Simulation summary

Task: estimate the r2SCAN+rVV10 result for PuHCl6 (C2/c).
Answer: hole mass (at 6° from [10−1]) 4.4 m_e, hole mass (along b) 22 m_e and hole mass (at 6° from [101]) 42 m_e

Q: What does r2SCAN + spin-orbit coupling give for LaTaN3 (C2/m)?
A: The valence spin splitting is 0.00 meV, the valence spin splitting coefficient α is 0.00 eV Å, the conduction spin splitting is 0.00 meV and the conduction spin splitting coefficient α is 0.00 eV Å.

Task: estimate the r²SCAN result for Ca2LaGaN (P4/mmm).
Answer: nearest neighbours (Ca–N) 2.43 Å, nearest neighbours (La–N) 2.52 Å and nearest neighbours (La–Ga) 3.44 Å

Task: estimate the r2SCAN+rVV10 result for Ba2RhIrGe2 (P-4m2).
Answer: volume 28.2 Å³/atom